DFT results

According to r2SCAN+rVV10, C₁₇H₁₆N₂O₄S [P-1] has a calculated minimum direct energy gap of 2.17 eV.
At the HSE06 hybrid DFT level, KSr₂Cr₂F₁₁ [I4/mmm] shows a calculated minimum direct energy gap of 6.03 eV.
At the HSE06 hybrid DFT level, Li₂SrCrN₃ [Pbca] shows a calculated minimum direct energy gap of 2.31 eV and a calculated E_g^SOC of 2.31 eV.
According to r2SCAN+rVV10, C₅H₃N₃ [P2₁2₁2₁] has a calculated minimum direct energy gap of 3.50 eV.
According to HSE06 hybrid DFT, Rb₂NaPBr₆ [Fm-3m] has a calculated minimum direct energy gap of 3.06 eV and a calculated E_g^SOC of 2.76 eV.
At the r2SCAN meta-GGA level, NaMg₄P₃ [R-3m] shows a calculated minimum direct energy gap of 2.09 eV.
At the HSE06 hybrid DFT level, Ag₂TeO₄ [C2/m] shows a calculated minimum direct energy gap of 1.58 eV, a calculated E_g^SOC of 0.68 eV and a calculated lowest direct bandgap including spin-orbit interaction of 1.54 eV.
According to HSE06 hybrid DFT, C₃H₅N₃O₈ [Cmc2₁] has a calculated minimum direct energy gap of 5.61 eV and a calculated E_g^SOC of 5.57 eV.
According to r2SCAN+rVV10, KAgTeCl₆ [P312] has a calculated minimum direct energy gap of 2.68 eV and a calculated E_g^SOC of 2.28 eV.
At the HSE06 hybrid DFT level, Na2ZnGaF8 [Cmmm] shows a calculated minimum direct energy gap of 1.72 eV.
According to HSE06 hybrid DFT, BaLaAgTe₃ [Cmcm] has a calculated minimum direct energy gap of 1.84 eV, a calculated E_g^SOC of 1.30 eV and a calculated lowest direct bandgap including spin-orbit interaction of 1.67 eV.
At the HSE06 hybrid DFT level, NaLi₂CeSb₂ [P-3m1] shows a calculated minimum direct energy gap of 0.88 eV.
At the HSE06 hybrid DFT level, pyrochlore Hg₂Ni₂SF₆ shows a calculated minimum direct energy gap of 3.16 eV and a calculated E_g^SOC of 3.13 eV.
At the HSE06 hybrid DFT level, Ba₂PuTcO₆ [Fm-3m] shows a calculated minimum direct energy gap of 2.76 eV.
According to HSE06 hybrid DFT, LiTl₃Mo₂O₈ [P6₃mc] has a calculated minimum direct energy gap of 4.77 eV, a calculated E_g^SOC of 4.52 eV and a calculated lowest direct bandgap including spin-orbit interaction of 4.59 eV.
At the HSE06 hybrid DFT level, LiIn2PuBr6 [R-3] shows a calculated minimum direct energy gap of 2.91 eV.